According to rev-vdW-DF2, a 5-layer stack of MoS2 in AbA BcB CaC BcB CaC stacking (sites lettered from the bottom, anions in capitals) (remark: not checked against measurements) has a valence band maximum relative to the vacuum above of -5.559 eV and a conduction band minimum relative to the vacuum above of -4.618 eV.